Formula; Space group; System; Method; Result
alpha-zinc pyrovanadate; -; -; DFT-HSE06; calculated least direct gap 4.15 eV
GdCu2O4; C2/c; neutral O vacancy, O-rich; DFT-r2SCAN; formation energy 2.55 eV
thorium molybdate (ThMo2O8); P4/nnc, No. 126; -; DFT-r2SCAN; "shear modulus 26 GPa; Young's modulus 62 GPa"
(11-20)-oriented YCuAl surface; P-62m, No. 189; -; DFT-r2SCAN; surface energy 1.46 J/m2
Al23SnB8N32; P1, No. 1; -; DFT-r2SCAN; energy above competing phases 255 meV/atom
Be2BPN4; Pc, No. 7; -; DFT-r2SCAN; volume 7.2 Å³/atom
Hf3GaC2; P6_3/mmc, No. 194; -; DFT-r2SCAN; formation energy -0.95 eV/atom
LiAgAu2Ti2O6; C2/m; -; DFT-r2SCAN; net magnetic moment 0.00 μB/atom